DFT results

Crystal & Symmetry & Case & Functional & Remark & Result \\
\hline
MgSe$_{2}$O$_{5}$ & Pbcn, No. 60 & substitutional copper impurity at the magnesium site & r2SCAN with HSE06 band edges & further charges may be stable & (1+/0) level relative to the valence band maximum 0.66 eV; (1+/0) level's depth below the conduction band minimum 3.73 eV; (0/1−) level relative to the valence band maximum 2.71 eV; (0/1−) level's depth below the conduction band minimum 1.68 eV \\
SrTi(BO$_{3}$)$_{2}$ (0001) surface & R-3, No. 148 & terminated by half a layer of Sr, with BO$_{3}$ beneath & r²SCAN & - & specific surface energy 0.92 J m-2 \\
Dy$_{2}$O$_{3}$ & Ia-3, No. 206 & carbon at an interstitial site & HSE & 4f levels left out & (0/1−) level relative to the valence band maximum 3.69 eV; (0/1−) level's depth below the conduction band minimum 1.80 eV; (1−/2−) level relative to the valence band maximum 4.49 eV; (1−/2−) level's depth below the conduction band minimum 0.99 eV \\
zinc-blende ZnTe & F-43m, No. 216 & diffusion of interstitial oxygen, neutral & HSE & - & 3D migration energy barrier E$_{m}$ 1.02 eV \\
NASICON-type RbSn$_{2}$(PO$_{4}$)$_{3}$ & - & substitutional barium impurity at the rubidium site, site 3a at 0 0 0 & r2SCAN with HSE06 band edges & - & unpaired electron number in the q = +1 state 0.00; unpaired electron number in the q = 0 state 1; unpaired electron number in the q = -1 state 0.00 \\
SrTeSe2 & Pm & Br on Se's site, site 2c at 0.51 0.25 0.14 & r2SCAN+rVV10 with HSE06 band edges & - & (1+/0) level relative to the valence band maximum 0.93 eV; (1+/0) level's depth below the conduction band minimum 0.01 eV \\
Ba$_{2}$FeO$_{4}$ (0 1 1) surface & P2$_{1}$/c, No. 14 & O-terminated, with BaO$_{2}$ beneath, from the bulk band edges & HSE & - & ionization potential 5.12 eV \\
Y$_{2}$Sc$_{2}$O (1 1 0) surface & P4/mmm, No. 123 & terminated by half a layer of Sc$_{2}$O, with 2 Y beneath & r²SCAN & - & specific surface energy 1.18 J m-2 \\
Ag2Ti4O9 & C2/m & Cl on O's site, site 4i at 0.48 0 0.14 & r2SCAN with HSE06 band edges & - & emission FWHM at 300 K for hole capture in charge state 0 0.52 eV \\
Mn$_{2}$VSe$_{6}$ & C2/m, No. 12 & - & r2SCAN+rVV10 & - & layer exfoliation energy 20.6 meV/Å²; exfoliation energy per atom 73 meV atom⁻¹; exfoliation energy relative to a lower-energy bulk stacking 22.4 meV/Å²; monolayer DOS at E$_{F}$ 0.30 per eV per atom; VB–CB overlap (monolayer) 0.65 eV \\
AgIn5S8 & F-43m & Sr on Ag's site & HSE & - & (1+/0) level relative to the valence band maximum 0.94 eV; (1+/0) level's depth below the conduction band minimum 0.01 eV \\
α-ZrI$_{2}$ & - & iodine vacancy, site 2e at 0.1 0.25 0.11, in the growth that favours it most & r2SCAN+rVV10 with HSE06 band edges & - & midgap formation energy 1.56 eV \\
cubic Y$_{2}$O$_{3}$ & Ia-3, No. 206 & substitutional aluminum impurity at the yttrium site paired with a substitutional aluminum impurity at the yttrium site & HSE & - & binding energy of the complex for E$_{F}$ = E$_{v}$ + E$_{g}$/2 (isolated defects minus complex) 0.41 eV; binding energy of the complex for n-type limit, E$_{F}$ = E$_{c}$ (isolated defects minus complex) 0.18 eV; binding energy of the complex for neutral defects (isolated defects minus complex) 0.41 eV \\
HfZr$_{2}$C$_{3}$ (1 0 -1) surface & C2/m, No. 12 & HfZr$_{2}$C$_{3}$-terminated, with HfZr$_{2}$C$_{3}$ beneath & r²SCAN & - & workfunction 4.07 eV \\
B1 BaSe & - & substitutional arsenic impurity at the selenium site & r2SCAN+rVV10 with HSE06 band edges & - & zero-phonon line for electron capture in charge state 0 1.43 eV; d$_{FC}$ (electron capture, initial charge state 0) 0.44 eV; average phonon energy for electron capture in charge state 0 16 meV; lower-bound Huang-Rhys factor for capture of an electron by the defect with charge 0 27.8; classical barrier height E$_{b}$ for radiationless electron capture at defect charge 0 0.57 eV; PL band maximum ħω_max for radiative capture of a CBM electron in charge state 0 1.00 eV \\
BaBi$_{2}$F$_{8}$ (1 1 0) surface & C2/m, No. 12 & F-terminated, with BiF beneath & r²SCAN & - & specific surface energy 0.50 J m-2 \\